Within PBEsol-1/2 on Ag 4d and Au 5d, Ag$_{11}$AuF$_{72}$V$_{12}$ (P2/m) (shells: Ag 4d Au 5d) is found to have a PBEsol-1/2 band gap with Ag 4d and Au 5d corrected of 1.83 eV.